r²SCAN on HSE06 geometries gives a substitutional Rh impurity at the Ga site (Rh_{Ga}) in beta-Ga2O3 (C2/m) (+1 charge state, spin-1/2, at the Ga site with 6 O neighbors at an average distance of 2.00 Å, near-Cs symmetry) a net spin on all the Ga atoms of 0.00 electrons, a net spin on all the O atoms of 0.37 electrons and a net spin on all the Rh atoms of 0.63 electrons.
r²SCAN on HSE06 geometries gives a substitutional Ga impurity at the P site (Ga_{P}) in InP (q = -1, S = 1/2, approximately C1 symmetry) a net spin on all the Ga atoms of 0.29 electrons, a net spin on all the In atoms of 0.32 electrons and a net spin on all the P atoms of 0.39 electrons.
HSE06 predicts that S on P's site next to S on P's site in zinc-blende GaP (F-43m) (charge +1, spin 1/2, about C2v symmetry) (remark: this charge is never the stable one) has a net spin on all the Ga atoms of 0.53 electrons, a net spin on all the P atoms of 0.26 electrons and a net spin on all the S atoms of 0.21 electrons.
PBEsol on HSE06 geometries predicts that the complex formed by a substitutional Sc impurity at the Zr site and a substitutional Ga impurity at the Zr site (Sc_{Zr}–Ga_{Zr}) in monoclinic ZrO2 (P21/c) (q = -1, S = 1/2, approximately C1 symmetry) (remark: this charge is never the stable one) has a net spin on all the Ga atoms of -0.01 electrons, a net spin on all the O atoms of 1.04 electrons, a net spin on all the Sc atoms of -0.01 electrons and a net spin on all the Zr atoms of -0.02 electrons.
r²SCAN on HSE06 geometries gives the complex formed by a H interstitial and a substitutional Ga impurity at the Ti site (H_{i}–Ga_{Ti}) in rutile (TiO2) (q = -1, S = 1/2, approximately C1 symmetry) a net spin on all the Ga atoms of 0.00 electrons, a net spin on all the H atoms of 0.00 electrons, a net spin on all the O atoms of 0.01 electrons and a net spin on all the Ti atoms of 0.99 electrons.
r²SCAN on HSE06 geometries predicts that the complex formed by a substitutional O impurity at the N site and a substitutional Li impurity at the Ga site (O_{N}–Li_{Ga}) in GaN (spin-1 center in the +1 charge state, symmetry close to C1) has a net spin on all the Ga atoms of -0.05 electrons, a net spin on all the Li atoms of 0.05 electrons, a net spin on all the N atoms of 2.00 electrons and a net spin on all the O atoms of 0.01 electrons.
DD-PBE0 on HSE06 geometries gives Ga on Hf's site next to Y on Zr's site in HfZrO4 (Pc) (polar orthorhombic phase, Hf and Zr in alternate (001) planes, charge -1, spin 1/2, about C1 symmetry) (remark: this charge is never the stable one) a net spin on all the Ga atoms of -0.01 electrons, a net spin on all the Hf atoms of -0.01 electrons, a net spin on all the O atoms of 1.03 electrons, a net spin on all the Y atoms of 0.00 electrons and a net spin on all the Zr atoms of -0.01 electrons.
r²SCAN on HSE06 geometries gives the complex formed by a vacant O site and Zn on the Ga site (Va_{O}–Zn_{Ga}) in InGaZnO4 (P2/m) (row-wise ordering of Ga and Zn, pseudo-Cs defect with charge q = 0 and electron spin S = 1/2, O lattice site with a coordination shell of 2 Ga and 2 Zn at ⟨d⟩ = 1.99 Å) (remark: this charge is never the stable one) a net spin on all the Ga atoms of 0.04 electrons, a net spin on all the In atoms of 0.03 electrons, a net spin on all the O atoms of 0.40 electrons and a net spin on all the Zn atoms of 0.53 electrons.
PBEsol on HSE06 geometries gives Ga on Sn's site next to Sb on Sn's site in rutile SnO2 (P42/mnm) (charge +1, spin 1/2, about Cs symmetry) a net spin on all the Ga atoms of -0.01 electrons, a net spin on all the O atoms of 1.03 electrons, a net spin on all the Sb atoms of 0.00 electrons and a net spin on all the Sn atoms of -0.03 electrons.
PBEsol on HSE06 geometries gives Ga on Mg's site next to a vacancy of Mg in MgO (Fm-3m) (charge 0, spin 1/2, about Cs symmetry) (remark: HSE06, which gave the structure, may spread the hole too far) a net spin on all the Ga atoms of 0.00 electrons, a net spin on all the Mg atoms of -0.01 electrons and a net spin on all the O atoms of 1.01 electrons.